First-principles data

## non-crystalline TiSi2O6, one NH3 molecule
r2SCAN on r2SCAN+rVV10 geometries results
remark: not checked against measurements; a learned potential made the glass; in some cells counted from a lower form of the glass
solution energy at the most stable site (relative to the free gas, negative if bound, median of 5 cells): -1.01 eV